Calculated properties

compound & symmetry & case & method & result \\
\hline
Ba$_2$P (0 0 1) & Fd-3m & 16.4 Å thick film & WC & work function Φ 0.66 eV \\
LuTlPo$_2$ (11-20) & R-3m & 4.4 Å thick film & WC & electron affinity χ 3.45 eV \\
MgAg$_2$GeS$_4$ (1 0 0) & I-4 & 14.1 Å thick film & PET-OMat-S (machine-learned potential) & surface energy σ 0.49 J/m2 \\
HfPd$_4$Zn$_5$ & P4/mmm & - & HSE & DOS within ~0.2 eV of E$_F$ 0.296 states/eV per atom \\